{"formula": "CaSn2Sb", "sg": "P4/mmm", "xc": "LDA", "remark": "doubtful", "mean Fermi velocity [10⁵ m/s]": 7.122}
{"formula": "PdAg3", "sg": "Pm-3m", "xc": "LDA", "mean Fermi velocity [10⁵ m/s]": 8.886}
{"formula": "Sc2IrSn", "sg": "P4/mmm", "xc": "HSE06", "remark": "doubtful", "mean Fermi velocity [10⁵ m/s]": 5.445}